Calculated properties

AgAl8Y2 in Cmmm, no. 65, Sn-for-Al substitution (Sn_Al) (site 2 of 3), site fraction 1/24 by TPSS (remark: doubtful: it includes the strain energy of another functional's geometry) => substitutional energy 0.2 eV
BeHfSi in P63/mmc, no. 194, Ga-for-Si substitution (Ga_Si), site fraction 1/24 by DFT (PBEsol) (remark: doubtful) => substitutional energy 0.5 eV
InAl7P4As4 in Pm, Si substituting for P (site 2 of 4), 1 in 16 by r2SCAN+D3(BJ)+SOC (remark: doubtful: it includes the strain energy of another functional's geometry) => substitutional energy 2.8 eV
MoN in P3m1, no. 156, La-for-Mo substitution (La_Mo), site fraction 1/18 by r2SCAN+SOC => substitutional energy 0.8 eV
ordered In0.5Ga0.5S0.75Te0.25 in Pm, no. 6, Hg-for-In substitution (Hg_In) (6-fold site), site fraction 1/8 by DFT (PBEsol) (remark: doubtful: it relaxed to a cell whose proportions differ from the given one's by over 8%) => substitutional energy 0.7 eV
Cu4Si4Zr3 in C2/m, no. 12, Hf-for-Zr substitution (Hf_Zr) (12-fold site), site fraction 1/9 by hybrid DFT (HSE06) => substitutional energy 0.3 eV
NbSeSi in P4/nmm, no. 129, Ga-for-Si substitution (Ga_Si), site fraction 1/8 by HSE06+D3(BJ) => substitutional energy 0.5 eV
Al3Ru5Ti2 in P-1, no. 2, Fe-for-Al substitution (Fe_Al) (site 1 of 2), site fraction 1/9 by PET-OMat-S (machine-learned potential) => substitutional energy 1.6 eV
MnNNi2Pt in P4/mmm, no. 123, Cd-for-Mn substitution (Cd_Mn), site fraction 1/8 by DFT (PBEsol) (remark: doubtful: it relaxed to a cell whose proportions differ from the given one's by over 8%) => substitutional energy 1.8 eV
In3La5O in Fmmm, no. 69, Pb-for-In substitution (Pb_In) (9-fold site), site fraction 1/12 by SOGGA (remark: doubtful: it includes the strain energy of another functional's geometry) => substitutional energy -0.4 eV
Al5Co2RhRu2 in P1, no. 1, Ni-for-Co substitution (Ni_Co) (14-fold site), site fraction 1/6 by r2SCAN+rVV10 => substitutional energy -0.5 eV
InRh4Se8 in I-4m2, no. 119, Te-for-Se substitution (Te_Se) (4-fold site), site fraction 1/16 by PET-OMat-S (machine-learned potential) => substitutional energy 0.3 eV
Ni6AgS8 in R-3, Cl substituting for S (next to 1 Ag and 3 Ni), 1 in 16 by r2SCAN+SOC (remark: doubtful: it includes the strain energy of another functional's geometry) => substitutional energy 0.0 eV
N2SSnY4 in P-6m2, no. 187, Te-for-S substitution (Te_S), site fraction 1/4 by DFT (PBEsol) => substitutional energy 2.6 eV
Ag4Al in C2/m, no. 12, Au-for-Ag substitution (Au_Ag), site fraction 1/24 by SevenNet-0 (machine-learned potential) => substitutional energy -0.3 eV
ordered In0.75Ga0.25P in P-4m2, no. 115, Pb-for-Ga substitution (Pb_Ga), site fraction 1/4 by hybrid DFT (HSE06) (remark: doubtful: it includes the strain energy of another functional's geometry) => substitutional energy 2.0 eV
NaO7P2Y in P21, no. 4, Li-for-Na substitution (Li_Na), site fraction 1/4 by hybrid DFT (HSE06) (remark: doubtful: the cell isn't fully relaxed) => substitutional energy 0.0 eV
Ruddlesden-Popper Ba2ZrO4 in I4/mmm, Ag substituting for Zr, 1 in 5 by DFT (r2SCAN) => substitutional energy 11.8 eV
AsBiSr in C2/c, no. 15, K-for-Sr substitution (K_Sr), site fraction 1/10 by hybrid DFT (HSE06) => substitutional energy 1.6 eV
palmierite-type Ba3Nb2O8, Hf-for-Nb substitution (Hf_Nb), site fraction 1/4 by r2SCAN+D3(BJ) => substitutional energy 2.1 eV
InMgRh4Zn2 in P4/mmm, no. 123, Au-for-Mg substitution (Au_Mg), site fraction 1/4 by rMS-RPBEl (remark: doubtful: it includes the strain energy of another functional's geometry) => substitutional energy 1.4 eV
AgBa2IrN in P4/mmm, no. 123, B-for-N substitution (B_N), site fraction 1/6 by DFT (r2SCAN) => substitutional energy 2.0 eV
Cr3Si-type PtTi3, vanadium-for-Ti substitution, site fraction 1/24 by PET-OMAD-S (machine-learned potential) => substitutional energy 0.3 eV
Ag2S3SeSnSr in P1, no. 1, In-for-Sn substitution (In_Sn), site fraction 1/4 by DFT (r2SCAN) => substitutional energy -0.4 eV